Simulation summary

- cubic ScMg2 in Fd-3m: r2SCAN meta-GGA (remark: the magnetic order is undecided) maximum local magnetic moment 0.32 μB, magnetization 0.08 T, unsigned degree of spin polarisation at EF 39 %, energy by which FM order is favored over the best competing order 2.3 meV per magnetic atom